| Formula | Symmetry | Method | Remark | Enthalpy of mixing ΔH_mix from the Pmm2 end members Ba2Mg2SeS3 and Sr2Mg2SeS3 [meV per atom] |
|---|---|---|---|---|
| BaSrMg2SeS3 | Pmm2 | HSE | doubtful: it includes the strain energy of another functional's geometry | 10.05 |